Calculated properties

MeOH adsorbed on fluorinated monoclinic ZrO2(001), with 7.5 bridging F per nm² (coverage 0.93 per nm², intact) was studied in r²SCAN+rVV10, where its d_min(O_ads-Zr_surf) equals 2.28 Å, its shortest hydrogen bond (O-H···O), adsorbate H to acceptor equals 1.96 Å, its largest Δd(C-O) on adsorption equals 0.022 Å, its largest Δd(O-H) on adsorption equals 0.020 Å and its largest Δd(C-H) on adsorption equals -0.006 Å.